r²SCAN+rVV10 predicts that atomic F adsorbed on a free sheet of graphene (θ = 0.77 nm⁻²) has a shortest interfacial F-C bond, adsorbate F to substrate C of 1.52 Å.